DFT results

| Formula | Symmetry | System | Theory | Remark | Result |
|---|---|---|---|---|---|
| TiNiC | P-62m | - | DFT (PBEsol) | doubtful | basal-plane resistivity due to electron-phonon scattering at room temperature 133.3 μΩ·cm; c-axis resistivity due to electron-phonon scattering at room temperature 62.03 μΩ·cm; electron-phonon coupling constant λ 0.443; electron MFP at room temperature 5.518 nm |
| Li2TlAsI6 | R-3 | - | optB88-vdW | - | reciprocal of the direction-averaged inverse hole effective mass 0.435 m_0; VRH shear modulus G 7.25 GPa; Young's modulus E in the Hill approximation 18.50 GPa; C11 31.42 GPa; C12 10.52 GPa |
| CaZnGe | F-43m | at the lattice parameters of CaZnSn | HSE12 | - | calculated bandgap energy 0.00 eV |
| Lu3AgO6 | P-1 | - | SevenNet-l3i5 (machine-learned potential) | - | formation energy per atom -2.75 eV atom⁻¹ |
| Ba2OsInO6 | Fm-3m | - | MACE-MPA-0 (machine-learned potential) | not the ground state | min. optical phonon freq. at Γ (imag. as negative) -32.94 1/cm |
| Zr2InC | R-3m | - | r2SCAN+rVV10 | - | DOS within ~0.2 eV of EF 0.259 states/eV per atom; average band velocity magnitude at EF 5.940 10⁵ m/s |
| stannite Ag2ZnSnS4 | - | under biaxial strain of +1% in the (001) plane | WC | without LO-TO splitting | highest Γ-point phonon frequency 327 1/cm |
| Cu2CdSiSeTe3 | Cm | - | HSE06 hybrid DFT | - | calculated bandgap energy 1.27 eV |
| AgLi2LaP2 | P-3m1 | - | DFT-LDA | - | formation energy per atom -0.86 eV atom⁻¹ |
| SnGe6C | P3m1 | +2.25% uniaxial strain along [0001] | GFN1-xTB (tight binding) | - | DOS within ~0.2 eV of EF 0.306 states/eV per atom; E_strain 4.450 meV/atom; uniaxial stress σ (positive in tension) 2.712 GPa |
| TlNbO4 | P2/c | - | DFT (PBEsol) | - | CBM effective mass 0.88 m_0 |
| HfPd3Zn2 | P4/mmm | at the lattice parameters of NbPd3Zn2 | r2SCAN meta-GGA | - | electrical resistivity at 300 K 12.8 μΩ·cm |